Au in Fm-3m, Sc impurity by optB86b-vdW on r2SCAN geometries (remark: the same calculation in r2SCAN missed its lab check on differences between solutes) => Q_vac (equilibrium, from the most stable site) 1.55 eV
Ta in Im-3m, Li impurity by optB86b-vdW on r2SCAN geometries (remark: the same calculation in r2SCAN missed its lab check on differences between solutes) => Q_vac (equilibrium, from the most stable site) 3.76 eV